With BLYP, we obtain for GaN3Sc2(001) (space group I4/mmm) (thickness t = 13.2 Å) an electron affinity χ of 2.91 eV.
Calculations on the (110) surface of zinc-blende AlAs (space group F-43m) (12.2 Å film) with SevenNet-0 (machine-learned potential) yield a γ_surf of 0.59 J m-2.
With PBEsol, we obtain for Al_Sc^{0} in AlCu2O4Sc (space group C2/m) (supercell of 32 atoms) a mean outward NN displacement Δr around the defect of -0.143 angstrom and a maximum host-atom displacement of 0.154 angstrom.
Calculations on the (001) surface of C49 TiSi2 (space group Cmcm) (5.3 Å film) with PBEsol yield a γ_surf of 1.95 J m-2.
With PBEsol, we obtain for a (001) film of ThN (about 13 Å thick, with Y for the outermost Th) a nearest-neighbor distance averaged over all atoms of 2.360 angstrom, a thickness d from the bottommost to the topmost atom of 9.920 angstrom and a shortest interatomic distance between a substituted site and the remainder of the film of 2.261 angstrom.
Calculations on PbS2Sn (space group P4/mmm) with LDA (remark: doubtful: the cell and its end members may not have kept one structure) yield an excess enthalpy over a mechanical mixture of Fm-3m PbS and Fm-3m SnS of 4.278 meV per atom.
Calculations on CoNiPtSi6 (space group Imm2) with PW91 yield an E_form of -0.41 eV per atom.
Calculations on Cl2INa3 (space group P-3m1) (biaxially strained by +2.4% in the ordered crystal's own (0001) plane) with HSEsol yield a calculated largest gap near EF of 4.035 eV and a calculated gap between the highest occupied and lowest unoccupied levels of 4.035 eV.
With PBEsol, we obtain for the (100) surface of In4AlP2As3 (space group C2) (9.4 Å film) an IP of 4.47 eV.
Calculations on C2GeSi2Sn (space group I-4m2) with MACE-MPA-0 (machine-learned potential) (remark: doubtful: it relaxed to a cell whose proportions differ from the given one's by over 8%) yield a bulk elastic modulus of 115 GPa.
Calculations on W_Mo in MoNbSe4 (space group P-6m2) (1-in-4 replacement) with GFN1-xTB (tight binding) (remark: doubtful: it relaxed to a cell whose proportions differ from the given one's by over 8%) yield a density of electronic states g(E) within roughly 0.4 eV on either side of the Fermi level of 0.529 states/eV per atom.
With PBEsol+D3, we obtain for tin nitride (space group P31c) (remark: doubtful: it includes the strain energy of another functional's geometry) an E_form of 0.10 eV per atom.
With MACE-MPA-0 (machine-learned potential), we obtain for GeO8SiSn2 (space group Immm) a G_VRH of 113.0 GPa, a Young's modulus (Voigt–Reuss–Hill average) of 286.3 GPa, a highest phonon frequency at q = 0 for the cell used in the calculation of 777.2 cm⁻¹ and an excess enthalpy over a mechanical mixture of Cmmm SnGeO4 and Cmmm SnSiO4 of 2.440 meV per atom.
With PBE, we obtain for Sr substituting for Y in YB6 (space group Pm-3m) (1 in 8) a ΔE_sub of -0.38 eV.
Calculations on tetragonal silver indium sulfide(110) (thickness t = 8.2 Å) with PBEsol+D3 yield an electron affinity χ of 4.49 eV.
With PBEsol, we obtain for V_Mo^{0} (next to 8 Al and 2 Ni) in Al8CuMo2Ni (space group P4/mmm) (supercell of 24 atoms) a density of electronic states g(E) within roughly 0.4 eV on either side of the Fermi level of 0.386 states/eV per atom.